Simulation summary

HfSiO<sub>4</sub> in I4<sub>1</sub>/amd was studied in G0W0 with the Bethe-Salpeter equation (from r2SCAN), where its energy of the lowest direct exciton by G0W0 and the Bethe-Salpeter equation equals 7.40 eV and its theoretical binding energy of the exciton that the optical gap counts equals 1.20 eV.

Within G0W0 with the Bethe-Salpeter equation (from r2SCAN), Hf<sub>3</sub>SnO<sub>8</sub> (hafnium tin oxide) in P2 is found to have an energy of the lowest direct exciton by G0W0 and the Bethe-Salpeter equation of 5.61 eV and a theoretical binding energy of the exciton that the optical gap counts of 0.60 eV.